DFT results

Compound, Space group, Functional, B_0 [GPa]
intermetallic CaLaZnIn, F-43m, r²SCAN, 45